r²SCAN predicts that AgPb(CO3)2 in C2/c has a mean atomic spin moment of silver including its induced spin density of 0.90 Bohr magnetons.

r²SCAN gives CuMnNb6 in I4/mmm, No. 139 (remark: With all its spins parallel, the crystal lies 39 meV per spin above this order in r2SCAN, which is far more than in the model. So its spins don't follow the model, and none of these values can be relied on) a mean atomic spin moment of manganese including its induced spin density of 2.35 Bohr magnetons.

r2SCAN+rVV10 gives Rb2RuCl5F in I4mm a mean atomic spin moment of ruthenium including its induced spin density of 2 Bohr magnetons.

r²SCAN gives TiCr2Na2Se6 in C2/m, No. 12 a mean atomic spin moment of chromium including its induced spin density of 3 Bohr magnetons.

r²SCAN predicts that OsAg3I2F6 in C2/m, No. 12 has a mean atomic spin moment of osmium including its induced spin density of 3 Bohr magnetons.

r²SCAN gives RuGaO4 in P2_1/c, No. 14 a mean atomic spin moment of ruthenium including its induced spin density of 2.61 Bohr magnetons.

r²SCAN predicts that V4Cr3Fe in P4/mmm has a mean atomic spin moment of vanadium including its induced spin density of 1.4 Bohr magnetons and a mean atomic spin moment of iron including its induced spin density of 1.74 Bohr magnetons.

r²SCAN gives MnSrPF in P4/nmm, No. 129 a mean atomic spin moment of manganese including its induced spin density of 4.35 Bohr magnetons.